Compound & Space group & System & Functional & Remark & Result & experimental value \\
\hline
Ba1 O6 Te2 & Cmcm & - & HSE06 hybrid DFT & - & calculated least direct gap 4.00 eV & - \\
N3 Sc2 Ti2 & C2/m & - & r2SCAN meta-GGA & - & net moment 0.00 μB per atom & - \\
Bi1 Ir1 K2 O6 & Fm3̄m & - & r2SCAN meta-GGA & - & volume 14.8 Å³ per atom & - \\
As1 Rh1 Se1 & Pbca & - & r2SCAN+rVV10 with the gap of HSE06, with independent particles & - & film's extinction coefficient k at 365 nm 2.74; film's refractive index n at 365 nm 4.11 & - \\
Ga2 Ge3 N8 Zn3 & P4̄ & temperature: 300 & Boltzmann equation in PET-MAD, on a structure that the potential relaxed and DFT didn't & - & mean lattice thermal conductivity at 300 K by the Boltzmann equation in a learned potential 68.28 W/(m K); lattice thermal conductivity in its best direction at 300 K by the Boltzmann equation in a learned potential 68.84 W/(m K); lattice thermal conductivity in its worst direction at 300 K by the Boltzmann equation in a learned potential 67.16 W/(m K); ratio of the best direction's lattice thermal conductivity to the worst's at 300 K by the Boltzmann equation in a learned potential 1.02; mean lattice thermal conductivity with one isotope of each element at 300 K by the Boltzmann equation in a learned potential 75.01 W/(m K); mean width of the phonons, as a share of their frequency, at 300 K by the Boltzmann equation in a learned potential 0.48 % & - \\
Tb1 Te1 & Fm3̄m & - & r2SCAN+rVV10 & 4f moments left out & net moment 0.00 μB per atom & - \\
MoSi2-type Hf2Cu & I4/mmm & - & r2SCAN+rVV10 & - & net moment 0.00 μB per atom & - \\
Ge1 O6 Ti2 & Pbcn & temperature: 300 & HSE06 hybrid DFT & - & lattice thermal conductivity along c at 300 K by the Boltzmann equation in HSE06 8.24 W/(m K) & - \\
B1 Be2 O6 V1 & C2 & - & GW (G₀W₀@r2SCAN) & - & calculated band gap 4.70 eV & - \\
B20 Th3 Y5 & P1 & (100) surface & r2SCAN meta-GGA & - & surface energy 1.98 J/m² & - \\
Ba3 Pb1 Te4 & Cmcm & temperature: 600, bands: hse06, doping: 21 & Boltzmann transport with scattering in proportion to the density of states (r2SCAN's bands fitted to HSE06's, with spin-orbit coupling) & - & Seebeck coefficient with 10²¹ electrons per cm³ at 600 K, with scattering in proportion to the density of states -42 μV/K; Seebeck coefficient with 10²¹ holes per cm³ at 600 K, with scattering in proportion to the density of states 22 μV/K & - \\
LiBe5NOF12 & P1 & - & BSE on r2SCAN & - & linear dichroism of the N K edge 26.11 Mb; depth of the N K edge's first peak under the conduction band by the Bethe-Salpeter equation 9.4 eV & - \\
BiSb3 & R-3m & - & r2SCAN meta-GGA & - & volume 32.9 Å³ per atom & - \\
rhombohedral Bi₂Se₃ & - & - & r2SCAN+rVV10 & - & density 7.48 g/cm³; cohesive energy 3.08 eV/atom & density = 7.66 g/cm³ (rhombohedral, 293 K), cohesive energy = 2.62 eV per atom (heats of formation) \\
ordered Cs₂Ga₀.₅Al₀.₅Bi₂ & P2₁/m & temperature: 300 & Boltzmann equation in r2SCAN & - & mean lattice thermal conductivity in r2SCAN at 300 K 0.32 W/(m K); lattice thermal conductivity in its worst direction at 300 K by the Boltzmann equation in r2SCAN 0.24 W/(m K); ratio of the best direction's lattice thermal conductivity to the worst's at 300 K by the Boltzmann equation in r2SCAN 1.68; mean width of the phonons, as a share of their frequency, at 300 K by the Boltzmann equation in r2SCAN 3.57 %; share of the lattice thermal conductivity that is tunnelling between modes at 300 K by the Boltzmann equation in r2SCAN 16.23 % & - \\
Bi2 Ge1 S4 & R3̄m & - & HSE06+D3 & - & calculated least direct gap 1.04 eV; density 6.35 g/cm³; energy above competing phases 75 meV/atom & - \\
Ga2 Na1 Zn9 & I4₁/amd & (312) surface & r2SCAN meta-GGA & - & surface energy 0.78 J/m² & - \\
C1 Hf4 N3 & R3̄m & - & r2SCAN meta-GGA & - & shear modulus 179 GPa; Young's modulus 440 GPa & - \\
As1 Ge1 Te3 & R3̄ & temperature: 300 & Boltzmann equation in r2SCAN+rVV10 & relaxed again to a c axis 18% shorter than its try's & mean lattice thermal conductivity at 300 K by the Boltzmann equation in r2SCAN 1.38 W/(m K); lattice thermal conductivity in its worst direction at 300 K by the Boltzmann equation in r2SCAN 0.58 W/(m K); ratio of the best direction's lattice thermal conductivity to the worst's at 300 K by the Boltzmann equation in r2SCAN 3.10; mean width of the phonons, as a share of their frequency, at 300 K by the Boltzmann equation in r2SCAN 5.59 %; share of the lattice thermal conductivity that is tunnelling between modes at 300 K by the Boltzmann equation in r2SCAN 12.04 % & - \\
O12 Sr2 Ti5 & Amm2 & - & r2SCAN meta-GGA & - & density 4.55 g/cm³; energy above competing phases 31 meV/atom; cohesive energy 6.58 eV/atom & - \\
Cs6 Ni5 O11 & P1̄ & - & r2SCAN+U & - & bulk modulus 24 GPa & - \\
Ba3Be4Si4B4O21 & Pmn21 & - & G₀W₀@r2SCAN (with r2SCAN's spin-orbit coupling added) & - & calculated least direct gap by G0W0 with spin-orbit coupling 9.23 eV; calculated excess of the least direct gap over the band gap by G0W0 with spin-orbit coupling 0.19 eV & - \\
B2 Be2 Li5 & P3̄m1 & - & r2SCAN meta-GGA & - & volume 10.3 Å³ per atom & - \\
Ba2PtTe & Fm-3m & - & r2SCAN+rVV10 & - & energy of formation -1.28 eV per atom & - \\
La1 O1 Pt1 & Cmcm & - & DFT-LDA & - & bulk modulus 96 GPa & - \\
H2 In3 Mg4 & I4/mmm & - & DFT (PBEsol) & - & volume 17.8 Å³ per atom & - \\
Hf2 O1 Zr1 & Cc & - & the Boltzmann equation for a metal (r2SCAN, scaled by Ziman's formula, with PBEsol's spin-orbit correction) & - & phonon-limited resistivity at 77 K by Ziman's formula in r2SCAN, with any correction for spin-orbit coupling 9.20 μΩ cm & - \\
Ca4Sc3N5 & Immm & - & r2SCAN meta-GGA & - & calculated band gap 0.00 eV & - \\
Ba2 O6 Sb1 V1 & Fm3̄m & temperature: 300, grain: 50 & Boltzmann equation in PET-OMat, on a structure that the potential relaxed and DFT didn't & - & mean lattice thermal conductivity at 300 K by the Boltzmann equation in a learned potential 5.01 W/(m K); lattice thermal conductivity in its best direction at 300 K by the Boltzmann equation in a learned potential 5.01 W/(m K); lattice thermal conductivity in its worst direction at 300 K by the Boltzmann equation in a learned potential 5.01 W/(m K); ratio of the best direction's lattice thermal conductivity to the worst's at 300 K by the Boltzmann equation in a learned potential 1.00; mean lattice thermal conductivity with one isotope of each element at 300 K by the Boltzmann equation in a learned potential 5.02 W/(m K); mean width of the phonons, as a share of their frequency, at 300 K by the Boltzmann equation in a learned potential 2.90 % & - \\
LiAl3SnSb2 & Imm2 & - & HSEsol & - & net moment 0.00 μB per atom & - \\
ZrNb2C3 & P4/nmm & - & r2SCAN meta-GGA & - & bulk modulus 280 GPa & - \\
Cu2 Ni1 O3 & Pmmn & - & Boltzmann equation in r2SCAN+U & without scattering by spins & ratio of the best direction's lattice thermal conductivity to the worst's at 300 K by the Boltzmann equation in r2SCAN+U 1.63; lattice thermal conductivity in its worst direction at 300 K by the Boltzmann equation in r2SCAN+U 15.59 W/(m K); mean lattice thermal conductivity in r2SCAN+U at 300 K 20.36 W/(m K) & - \\